Simulation summary

C4H9Cl3Sn in P21/m, #11 / r²SCAN+rVV10 / energy above the ground-state hull 38 meV atom⁻¹ / cohesive energy per atom 3.90 eV/atom / volumetric mass density 2.16 g/cm3 / ΔH_f (incl. SOC) -0.413 eV/atom